[r2SCAN+rVV10] monoclinic HfSe3(001)/rhombohedral Al2O3(01-12) stack: work of separation = 0.425 J/m², shortest distance across = 3.03 Å, interface dipole = -0.415 eV
[r2SCAN+rVV10] cubic GeTe(100)/zircon-type TbPO4(110) stack: work of separation = 0.350 J/m², shortest distance across = 2.55 Å, interface dipole = -0.204 eV
[r2SCAN+rVV10] monoclinic Cu2SnS3(010)/rhombohedral LaAlO3(10-14) stack: work of separation = 1.35 J/m², shortest distance across = 2.13 Å, interface dipole = 1.14 eV
[r2SCAN+rVV10] monoclinic SrSiO3(10-1)/β-Zr2N2S(10-10) stack: work of separation = 0.772 J/m², shortest distance across = 2.13 Å, interface dipole = -0.915 eV
[r2SCAN+rVV10] orthorhombic PbCl2(001)/cubic Si(100) stack, coincidence cell 2: work of separation = 0.902 J/m², shortest distance across = 2.12 Å, interface dipole = -0.658 eV
[r2SCAN+rVV10] α-Al(100)/tetragonal TmOI(001) stack (remark: this method failed a lab check: work of separation): work of separation = 0.253 J/m²
[r2SCAN+rVV10] CuZn(110)/AlF3(10−10) (remark: this method failed a lab check: a work of adhesion's change between two substrates): work of separation = 0.200 J/m², work of adhesion (at most twice the metal's surface energy) = 0.197 J/m², contact angle = 151 degrees
[r2SCAN+rVV10] cubic BP(110)/cubic AgCl(110) stack: work of separation = 1.17 J/m², shortest distance across = 1.91 Å, interface dipole = 0.930 eV
[r2SCAN+rVV10] cubic YSe(100)/orthorhombic Sb2S3(100) stack (remark: this method failed a lab check: work of separation): work of separation = 1.16 J/m²
[r2SCAN+rVV10] Re(0001)/LaAlO3(10−10) (remark: this method failed a lab check: a work of adhesion's change between two substrates): work of separation = 1.18 J/m², work of adhesion (at most twice the metal's surface energy) = 1.18 J/m², contact angle = 129 degrees
[r2SCAN+rVV10] cubic TaC(100)/cubic GaAs(110) stack (remark: this method failed a lab check: work of separation): work of separation = 0.918 J/m²
[r2SCAN+rVV10] tetragonal Ag2BaGeS4(001)/cubic BaTe(100) stack: work of separation = 0.575 J/m², shortest distance across = 3.07 Å, interface dipole = 1.05 eV